Computed values

Q: What does PET-MAD-S 1.6 (machine-learned potential) give for Cd-site Ag in CdInSbS in R3m (site fraction 1/7)?
A: The energy of substitution is 0.90 eV.

Task: estimate the GGA-PBEsol result for Al substituting for Cu in Au3Cu in Pm-3m (1 in 8).
Answer: energy of substitution -0.98 eV

Q: What does r2SCAN+SOC give for Sc-site Zr in Sc₂NbSi₂ in P4/mbm (site fraction 1/12) (remark: doubtful: it includes the strain energy of another functional's geometry)?
A: The energy of substitution is -0.47 eV.

Task: estimate the SevenNet-0 (machine-learned potential) result for Cd-site In (site 2 of 5) in ordered Cd₀.₈₇₅Zn₀.₁₂₅S in Amm2 (site fraction 1/14).
Answer: energy of substitution -0.16 eV

Task: estimate the BEEF-vdW result for Bi-site Sn in Ba₂Bi₂O₂Se₃ in C2/m (site fraction 1/6) (remark: doubtful: it includes the strain energy of another functional's geometry).
Answer: energy of substitution 0.37 eV

Task: estimate the PET-OMat-S (machine-learned potential) result for Br-site Se in Cs₂SnBr₂Cl₄ in I4/mmm (site fraction 1/8).
Answer: energy of substitution 2.34 eV

Task: estimate the r²SCAN result for Au-site In in A15 Ta₃Au in Pm3̄n (site fraction 1/8).
Answer: energy of substitution 0.44 eV

Task: estimate the N12 result for Cd substituting for Cu in Cu2ZnI4 in I-42m (1 in 10).
Answer: energy of substitution 0.83 eV